DFT results

r2SCAN-D4//ωB97X-D3(BJ) gives gaseous ZrCl3(NH2) (name: amidotrichlorozirconium) (remark: not checked against measurements) a vertical ionization energy of 10.02 eV, an adiabatic ionization energy of 9.55 eV, a vertical electron affinity of 0.46 eV, an adiabatic electron affinity of 0.97 eV and an anion vertical detachment energy of 1.50 eV.